DFT results

1. defect chalcopyrite HgAl2S4: r²SCAN ratio of bulk modulus to shear modulus 1.88, longitudinal sound velocity 4.33 km s⁻¹, transverse speed of sound 2.42 km s⁻¹, v_m 2.69 km s⁻¹, Debye temperature T_D 283 K, lower limit of lattice thermal conductivity 0.63 W/mK
2. LiRhGeO4 (Imma): r²SCAN ratio of bulk modulus to shear modulus 1.80, longitudinal sound velocity 6.75 km s⁻¹, transverse speed of sound 3.82 km s⁻¹, v_m 4.24 km s⁻¹, Debye temperature T_D 579 K, lower limit of lattice thermal conductivity 1.7 W/mK
3. Zr3AlC (Pm-3m): r²SCAN (remark: metallic, and in good metals electrons carry most of the heat) ratio of bulk modulus to shear modulus 1.67, longitudinal sound velocity 6.74 km s⁻¹, transverse speed of sound 3.89 km s⁻¹, v_m 4.31 km s⁻¹, Debye temperature T_D 486 K, lower limit of lattice thermal conductivity 1.2 W/mK
4. Sr2Ca3Mg3 (Immm): r²SCAN (remark: metallic, and in good metals electrons carry most of the heat) ratio of bulk modulus to shear modulus 1.80, longitudinal sound velocity 4.01 km s⁻¹, transverse speed of sound 2.26 km s⁻¹, v_m 2.52 km s⁻¹, Debye temperature T_D 225 K, lower limit of lattice thermal conductivity 0.43 W/mK
5. NiB4 (Cm): r²SCAN (remark: metallic, and in good metals electrons carry most of the heat) ratio of bulk modulus to shear modulus 1.91, longitudinal sound velocity 8.47 km s⁻¹, transverse speed of sound 4.70 km s⁻¹, v_m 5.24 km s⁻¹, Debye temperature T_D 795 K, lower limit of lattice thermal conductivity 2.6 W/mK
6. Mo2Rh5Ir (Amm2): r²SCAN (remark: metallic, and in good metals electrons carry most of the heat) ratio of bulk modulus to shear modulus 2.03, longitudinal sound velocity 6.21 km s⁻¹, transverse speed of sound 3.39 km s⁻¹, v_m 3.78 km s⁻¹, Debye temperature T_D 466 K, lower limit of lattice thermal conductivity 1.2 W/mK
7. MnP2O6 (C2/c): r²SCAN+U ratio of bulk modulus to shear modulus 1.94, longitudinal sound velocity 5.59 km s⁻¹, transverse speed of sound 3.09 km s⁻¹, v_m 3.44 km s⁻¹, Debye temperature T_D 439 K, lower limit of lattice thermal conductivity 1.2 W/mK
8. dolomite-type SrSn(BO3)2 (R-3): r²SCAN ratio of bulk modulus to shear modulus 2.24, longitudinal sound velocity 6.46 km s⁻¹, transverse speed of sound 3.42 km s⁻¹, v_m 3.82 km s⁻¹, Debye temperature T_D 498 K, lower limit of lattice thermal conductivity 1.4 W/mK
9. La3CuAl3 (C2/m): r²SCAN (remark: metallic, and in good metals electrons carry most of the heat) ratio of bulk modulus to shear modulus 1.89, longitudinal sound velocity 3.84 km s⁻¹, transverse speed of sound 2.14 km s⁻¹, v_m 2.38 km s⁻¹, Debye temperature T_D 243 K, lower limit of lattice thermal conductivity 0.53 W/mK
10. La6GeSb2 (Amm2): r²SCAN+rVV10 (remark: metallic, and in good metals electrons carry most of the heat) ratio of bulk modulus to shear modulus 1.90, longitudinal sound velocity 3.60 km s⁻¹, transverse speed of sound 2.00 km s⁻¹, v_m 2.23 km s⁻¹, Debye temperature T_D 209 K, lower limit of lattice thermal conductivity 0.42 W/mK
11. Sr3Ga3SbSi2O14 (P321): r²SCAN ratio of bulk modulus to shear modulus 2.20, longitudinal sound velocity 6.10 km s⁻¹, transverse speed of sound 3.24 km s⁻¹, v_m 3.62 km s⁻¹, Debye temperature T_D 457 K, lower limit of lattice thermal conductivity 1.3 W/mK
12. La2MgZrO6 (P21/c): r²SCAN ratio of bulk modulus to shear modulus 1.92, longitudinal sound velocity 6.41 km s⁻¹, transverse speed of sound 3.55 km s⁻¹, v_m 3.95 km s⁻¹, Debye temperature T_D 497 K, lower limit of lattice thermal conductivity 1.3 W/mK